DFT results

compound	space group	functional	density [g/cm³]	energy above competing phases [meV/atom]	cohesive energy [eV/atom]	states at Fermi level [per eV per atom]
GdPt<sub>2</sub>Si<sub>2</sub>	P4/nmm, No. 129	r²SCAN	11.57	-74	6.10	0.44